Calculated properties

InGaZnO₄ (amorphous), O atom (neighbours Ga at 1.89 Å (which has 4 O), Zn at 1.96 Å (4 O), Zn at 1.99 Å (4 O), Zn at 2.00 Å (4 O)), pristine structure from quench run 6 by HSE06 ΔSCF on r2SCAN geometries (remark: not checked against measurements; a learned potential made the glass) => core-level O 1s binding-energy shift (relative to its element's mean in the defect-free film) 0.88 eV